Simulation summary

| formula | space group | method | remark | result |
|---|---|---|---|---|
| NbMo3S8 | #187 | DFT-PBE | doubtful | D(E) averaged from about 0.4 eV below to about 0.4 eV above EF 0.185 states/eV per atom |
| CaBeZnGe2 | #129 | DFT (LDA) | - | formation enthalpy -0.38 eV/atom |